First-principles data

Ta₂C(0001)/Cu₂ZnGeSe₄(101) stack
functional: r²SCAN+rVV10
remark: this method failed a lab check: work of separation
interface separation energy: 3.32 J/m^2

Ar(111)/InGaO₃(0001) stack
functional: r²SCAN+rVV10
interface separation energy: 0.124 J/m^2
minimum distance across the interface d_min: 3.40 Å
interface dipole barrier: -0.210 eV

Co₂Si(001)/K₂S₃(010) stack, lattice match 3
functional: r²SCAN+rVV10
remark: this method failed a lab check: work of separation
interface separation energy: 2.29 J/m^2

Hf(0001)/Cu₃Au(111) stack
functional: r²SCAN+rVV10
interface separation energy: 3.91 J/m^2
minimum distance across the interface d_min: 2.62 Å
contact potential difference (CPD): -0.225 eV